First-principles data

Compound & Case & Method & Remark & Mo interstitial/interstitialcy migration energy, [-101] direction [eV] & Mo interstitial/interstitialcy migration energy, [1-21] direction [eV] \\
\hline
Mo diffusion along the Ir(111)/O-terminated α-quartz SiO$_2$(0001) coincidence interface & commensurate 13:4 interface supercell, rotated 13.9°, SiO$_2$ strained -0.4%/-0.4% & RPBE & the same calculation in r2SCAN missed its lab check; an idealized interface; metastable, as the host can rebuild around the defect & 1.83 & 1.83 \\